Calculations on a freestanding (101)-oriented HfO<sub>2</sub> thin film 8 cation layers thick, cut from the ferroelectric orthorhombic Pca2_1 phase (polar axis [001], adsorbed species: OH⁻ (positive face) and H⁺ (negative face), 2 each per 36 Å²) with HSE06 on r2SCAN+rVV10 geometries (remark: not checked against measurements; includes the effect of the field from its faces' net charge) yield a slab energy in excess of the bulk crystal and free H<sub>2</sub>O at 0 K, divided by the total area of both surfaces of 1.101 J/m², an E − E<sub>ref</sub> (ref.: bulk monoclinic P21/c with isolated H<sub>2</sub>O at 0 K) of 385.0 meV per cation and a ΔE per surface charge pair added by H<sub>2</sub>O uptake, vs. the bare slab (negative if favorable) of -1.868 eV.

With PBEsol on r2SCAN+rVV10 geometries, we obtain for a (001)-cut slab of alpha-PbO<sub>2</sub>-type GeO<sub>2</sub> (Pbcn) with 2 cationic layers and vacuum on both sides (indices in the a, b, c = 4.3, 5.3, 4.8 Å setting, adsorbate-free) (remark: not checked against measurements; the film left that phase as it relaxed, and what it became depends on the search) a surface excess energy per unit area relative to the parent crystal, averaged over both sides of 0.884 J/m², a total energy referenced to the bulk rutile structure (space group P42/mnm) of 730.2 meV per cation and an abs(E<sub>vac</sub>(top face) − E<sub>vac</sub>(bottom face)) of 0.00 eV.

With HSE06 on r2SCAN+rVV10 geometries, we obtain for a freestanding (101)-oriented ZrO<sub>2</sub> thin film 5 cation layers thick, cut from the ferroelectric orthorhombic Pca2_1 phase (polar axis along c, clean surfaces, labeled by the as-cut polarization) (remark: not checked against measurements; the film left that phase as it relaxed, and what it became depends on the search) a surface excess energy per unit area relative to the parent crystal, averaged over both sides of 1.575 J/m², an E − E(bulk monoclinic P21/c) of 791.8 meV per cation and an E<sub>vac</sub>(P+ face) − E<sub>vac</sub>(P− face) of 0.00 eV.

Calculations on a freestanding (011)-oriented Hf<sub>0.5</sub>Zr<sub>0.5</sub>O<sub>2</sub> thin film 8 cation layers thick, cut from the ferroelectric orthorhombic Pca2_1 phase (adsorbate-free, polar axis c, Hf and Zr ordered in alternate layers, +/− faces defined by the as-cleaved polarization) with PBEsol on r2SCAN+rVV10 geometries (remark: not checked against measurements; the film left that phase as it relaxed, and what it became depends on the search) yield a surface excess energy per unit area relative to the parent crystal, averaged over both sides of 1.275 J/m², an E − E(bulk monoclinic P21/c) of 428.0 meV per cation and an E<sub>vac</sub>(P+ face) − E<sub>vac</sub>(P− face) of 0.00 eV.

Calculations on a free-standing (0001) film of 5 cation layers cut from wurtzite (P63mc) ZnO (bare, faces named by its polarization as cut) with LDA on r2SCAN+rVV10 geometries (remark: not checked against measurements; the film left that phase as it relaxed, and what it became depends on the search) yield a surface excess energy per unit area relative to the parent crystal, averaged over both sides of 1.296 J/m², a formation energy E<sub>f</sub> with respect to bulk wurtzite (P63mc) of 292.6 meV per cation and an E<sub>vac</sub>(P+ face) − E<sub>vac</sub>(P− face) of -0.02 eV.

Calculations on an unsupported w-AlN(0001) film (P6_3mc, 2 cation layers) (2×2 cell, with 3 × (OH⁻ added on the positive face and H⁺ added on the negative face) per 33 Å² cell, faces named by its polarization as cut) with PBEsol on r2SCAN+rVV10 geometries (remark: not checked against measurements; the film left that phase as it relaxed, and what it became depends on the search; the phase may yet survive in DFT) yield a slab energy in excess of the bulk crystal and free H<sub>2</sub>O at 0 K, divided by the total area of both surfaces of -0.205 J/m² and an energy above the bulk hexagonal wurtzite phase (P63mc) plus free H<sub>2</sub>O at 0 K of -106.6 meV per cation.